First-principles data

- AlInTe3 [R3m, no. 160]: r2SCAN+rVV10 net magnetic moment μ 0.00 μB/atom
- S4W [C2, no. 5]: r2SCAN+D4 net magnetic moment μ 0.00 μB/atom
- Cd2Na2O6Te [C2/m, no. 12]: r2SCAN+rVV10 net magnetic moment μ 0.00 μB/atom
- Cr2GaKO8 [C2/m, no. 12]: r2SCAN+rVV10 net magnetic moment μ 0.00 μB/atom